a-InGaZnO$_{4}$, In atom (bonded to 5 O; 2.71 Å from the defect) at an O vacancy holding two H (charge +2; as one H on metal and a hydroxyl; the missing O was bonded to 2 In, 1 Ga and 1 Zn; nearest metals Ga at 2.0 Å, In at 2.2 Å, Zn at 2.5 Å, In at 2.5 Å and Zn at 3.2 Å) by r²SCAN (remark: such values missed their lab check, which had only other elements; a learned potential made the glass) => quadrupole coupling C_Q of ¹¹⁵In 307 MHz, field-gradient asymmetry η 0.47